First-principles data

Q: What does DFT (r2SCAN) give for bixbyite In2O3?
A: The ion-clamped dielectric constant is 4.32, the phonon contribution to the static permittivity is 6.22, the refraction index is 2.08, the birefringence is 0.000, the sub-bandgap reflectance is 0.123 and the optical polarizability is 8.22 Å³ per formula unit.
Measurements on In2O3 (Ia-3) find an electronic permittivity of 4.6 (bixbyite) and a refractive index of 1.95 (at 1250 nm).

Task: estimate the r2SCAN and r2SCAN+rVV10 result for Nb2PS10 (space group P21212).
Answer: ion-clamped dielectric constant 5.17, phonon contribution to the static permittivity 0.54, refraction index 2.27, birefringence 0.482, sub-bandgap reflectance 0.151 and optical polarizability 44.9 Å³ per formula unit